First-principles data

the reaction CCCH2CH2CH(O)CO* → CCCH2CH2CH(C)O* + O* on Ir(100) | r²SCAN+rVV10//rev-vdW-DF2 (remark: the same calculation in rev-vdW-DF2 missed its lab check) | activation barrier from the adsorbed reactant: 1.29 eV
HCOOH* → COOH* + H* on Mo(110) precovered with 7.1 CO/nm², simulation cell of 1.12 nm² in the surface plane | RPBE//rev-vdW-DF2 (remark: the barrier may be too high, as the path starts above the reactants' lowest state) | activation barrier from the adsorbed reactant: 0.04 eV | reverse activation barrier from the separately adsorbed products: 0.75 eV | energy of the transition state less that on the clean surface, both relative to the gas: 0.22 eV